First-principles data

## PbZn2N2 in P-3m1
HSE06+D3(BJ) results
calculated band gap: 0.19 eV

## Cd3InAlO6 in R3m, no. 160
PBE+D3(BJ) results
remark: doubtful: the gap is so narrow that the bands may be crossed or inverted
calculated band gap: 0.09 eV

## TaMo2N3 in P-3m1, no. 164
PBEsol results
calculated band gap: 0.00 eV

## Na3ScCl6 in P21/c, -2.4% biaxial strain in the (001) plane
BLYP results
calculated band gap: 3.96 eV

## HfZrO4 in P21/m, no. 11, +1% [100] uniaxial strain
PBE results
calculated band gap: 4.37 eV

## MnTe in P63/mmc, no. 194
rSCAN results
calculated band gap: 0.18 eV
experiment: band gap 1.3 eV (NiAs type)

## Pd3Ag in I4/mmm, no. 139
PBE results
calculated band gap: 0.00 eV

## Be4Se3S5 in P1
HSE06@PBE results
calculated band gap: 1.55 eV

## spinel ZnSc2O4
rev-vdW-DF2 results
calculated band gap: 3.06 eV

## RbAu3Se2 in P-3m1, +1.2% biaxial strain in the (0001) plane
GW (G0W0@PBE) results
calculated band gap: 1.69 eV

## B1 LiCl, -0.8% [001] uniaxial strain
HSE06@PBE results
calculated band gap: 7.90 eV
experiment: unstrained LiCl (Fm-3m): band gap 9.5 eV (approximate, exciton absorption not clearly separated, optical absorption)

## SiGe in P3m1
HSE06@PBE results
calculated band gap: 1.12 eV
experiment: Si0.5Ge0.5 (alloy, amorphous): optical gap 1.45 eV (film, hydrogenated a-Si,Ge:H, about 50 at.% Ge, glow discharge, Tauc plot)